Calculated properties

Task: estimate the r2SCAN result for an O-on-N substitution in β-silicon nitride (on the N site with 3 Si neighbours at a mean 1.73 Å, net spin 1 μB at charge 0 and 0 μB at charge -1) (remark: one charge is never the lowest (negative U); such energies were too low in their lab check).
Answer: vertical emission energy for recombination of a conduction band electron with the defect in charge state 0 0.56 eV, vertical absorption energy for exciting an electron from the defect at charge -1 to the conduction band 3.00 eV, classical (Franck-Condon) emission energy for radiative hole capture at charge -1 1.99 eV and Franck-Condon photoionization energy for hole release from charge 0 4.43 eV

Task: estimate the transition-state theory on RPBE//r2SCAN+rVV10 result for the reaction AsH3(g) → AsH2* + H* (dissociative adsorption; AsH2 goes to the Si atom and H to the Sb atom) at the two atoms of one dimer (bare Si and bare Sb) on clean Si(001)-(2×1) (2.36 nm² cell) (remark: r2SCAN+rVV10 missed its lab check on barriers; a barrierless path may exist; a lower path may exist).
Answer: decadic logarithm of the rate per available site in 1/s, from the gas phase over the barrier, at 1 Torr and 400 °C -2.7, decadic logarithm of the rate per available site in 1/s, from the gas phase over the barrier, at 1 Torr and 600 °C -1.3, decadic logarithm of the rate per available site in 1/s, from the gas phase over the barrier, at 1 Torr and 800 °C -0.4 and decadic logarithm of the rate per available site in 1/s, from the gas phase over the barrier, at 1 Torr and 1000 °C 0.2

Q: What does PBEsol give for interstitial B at the coincidence interface of B20 CoSi(001) with O-terminated α-quartz SiO2(0001) (one solute atom per 1.54 nm², matched at 8:7 surface cells, rotated by 0°, SiO2 strained by 2.9% and 1.8%) (remark: the same calculation in r2SCAN missed its lab check; an idealized interface, with no sites tried inside the SiO2; the partner has distorted; the host has moments that may be an artifact; the interface was relaxed in a higher electronic state; the conductor would break within itself first; the fracture surfaces are metastable; the bare oxygen-rich face may have a lower form)?
A: The Rice-Wang change in work of separation per solute atom, solute on the CoSi fracture surface (negative if embrittling) is 0.72 eV.

Task: estimate the PBE0-D3(BJ)/SMD//B3LYP-D4 with no outer waters result for [Co(H2O)6]²⁺ + SO4²⁻ = [Co(SO4)(H2O)5] + H2O (aqueous) (ligand, in any protonation state: sulfate) (remark: the same calculation in ωB97M-V/SMD missed its lab check; the method's mean absolute error on like measurements is 8.8 log units).
Answer: log10 of the stability constant at 25 °C 11.0

Q: What does r2SCAN-D4//ωB97X-D3(BJ) give for dissociative electron attachment to gas-phase MoCl5(AsH3) yielding MoCl4(AsH3)⁻ + Cl (remark: not checked against measurements)?
A: The Eth (thermochemical, 0 K) is -0.58 eV.

Task: estimate the r2SCAN result for the D022 Al3Nb(112) / 7 atomic planes of N-terminated rock-salt TiN(111) / D022 Al3Nb(112) junction (listed from the bottom up, matched at 3:10:3 surface cells, strained by up to 3.1%, each crystal's close-packed rows turned from the last one's by 28° then 28°, the two leads aligned) (remark: this method missed its lab check; an idealized interface; a lower structure may exist).
Answer: work of adhesion between the TiN and the upper Al3Nb 3.11 J/m2

Task: estimate the TASK on r2SCAN geometries result for 3C-SiC (F-43m) with Ge on 3.7% of the C sites (1.8×10²¹ cm⁻³) (periodic array of neutral dopants, at the undoped r2SCAN lattice, no spin-orbit coupling) (remark: not checked against measurements).
Answer: rms electron–impurity matrix element times supercell volume at momentum transfer 0.96 Å⁻¹, 0.89 eV from the band edge 63 eV Å³

Task: estimate the ωB97M-V/SMD//B3LYP-D4 with 12 explicit outer waters result for the aqueous half-reaction [Sn(C6H4O2)(OH)2(H2O)2] + 2 H⁺ + 2 e⁻ ⇌ [Sn(C6H4O2)(H2O)2] + 2 H2O (ligand, in any protonation state: catecholate) (remark: the method's mean absolute error on like measurements is 0.19 V).
Answer: E°_red (vs. SHE) 0.09 V

Task: estimate the ωB97M-V//ωB97X-D3(BJ) result for the gas-phase insertion MoH2Cp2 + SiCl2 → MoH(SiHCl2)Cp2 (remark: this method missed its lab check on transition metals' reaction enthalpies).
Answer: heat of reaction ΔH at 298 K -211.0 kJ/mol, reaction Gibbs free energy (T = 100 °C, p = 1 bar) -144.6 kJ/mol, reaction Gibbs free energy (T = 200 °C, p = 1 bar) -126.3 kJ/mol, reaction Gibbs free energy (T = 300 °C, p = 1 bar) -108.0 kJ/mol and reaction Gibbs free energy (T = 400 °C, p = 1 bar) -89.7 kJ/mol

Task: estimate the HSE06 on r2SCAN geometries result for an O atom (bonded to 1 In and 3 Zn at 1.95 to 2.13 Å) in In-Ga-Zn oxide (amorphous, 1:1:4 metal atomic ratio) (defect-free, quenched sample 1) (remark: such values missed their lab check; a learned potential made the glass).
Answer: ¹⁷O C_Q -3.34 MHz

Q: What does transition-state theory on r2SCAN+rVV10 give for the etch step (*Si)3Si• + IF5(g) → (*Si)3SiF + IF4(g) (the dangling bond taking F from IF5) on F-terminated Si(111) with one F per top-layer Si atom (1.15 nm² cell) (remark: this method missed its lab check on barriers; semilocal DFT tends to lower or remove radicals' barriers)?
A: The log10 of the rate in s⁻¹ at which a free site reacts over the barrier with the gas at 1 Torr, 250 °C is 3.9, the log10 of the rate in s⁻¹ at which a free site reacts over the barrier with the gas at 1 Torr, 600 °C is 3.3, the log10 of the kinetic constant in s⁻¹ for the adsorbed molecule passing over the barrier at 25 °C is 10.8, the log10 of the kinetic constant in s⁻¹ for the adsorbed molecule passing over the barrier at 250 °C is 11.7 and the log10 of the kinetic constant in s⁻¹ for the adsorbed molecule passing over the barrier at 600 °C is 12.2.

Q: What does HISS give for an As-on-Hf substitution in monoclinic hafnia (net spin 1 μB at charge -2 and 0 μB at charge -3) (remark: one charge is never the lowest (negative U); the same atoms are lower as another defect)?
A: The configuration coordinate displacement ΔQ for the -2/-3 transition is 3.74 amu^½ Å and the peak atomic displacement for the -2/-3 charge-state pair is 0.24 Å.

Task: estimate the HSE06 result for Cl on O's site in amorphous In-Zn oxide (In:Zn = 1:3) (mean over sites) (remark: a learned potential made the glass; not checked against measurements).
Answer: reaction energy ΔE for V_O (charge 0) + ½Cl2 → filled site (charge +1) with EF at the conduction band minimum (negative if favourable) -1.88 eV and reaction energy ΔE for V_O (charge +2) + ½Cl2 → filled site (charge +1) with EF at the conduction band minimum (negative if favourable) -1.28 eV

Q: What does rev-vdW-DF2 give for the reaction cyclo[C(CHCH)CCHCHCH]* + O* → cyclo[C(CCH)CCHCHCH]* + OH* on Rh(211) (remark: not checked against measurements)?
A: The reaction energy with each species adsorbed separately is -0.32 eV.

Task: estimate the LDA result for polar orthorhombic (Pca21) Hf0.5Zr0.5O2 with Ta on 6.25% of the cation sites and N on 3.12% of the anion sites (stress-free, one quasi-random Hf15Zr15Ta2O62N2 cell, single domain, axis 1 the long one and 3 along the polarization as counted from fluorite) (remark: not checked against measurements).
Answer: piezoelectric modulus e33 -1.48 C m⁻², piezoelectric modulus e31 -1.32 C m⁻², piezoelectric modulus e32 -1.51 C m⁻², piezoelectric modulus e15 -0.23 C m⁻² and piezoelectric modulus e24 0.76 C m⁻²

Task: estimate the r2SCAN+rVV10 result for polar orthorhombic (Pca21) ZrO2 (clamped to the polar phase's (001) plane at +1% biaxial strain, in its own lowest orientation).
Answer: mean qB(Zr) 2.69 e and mean qB(O) -1.35 e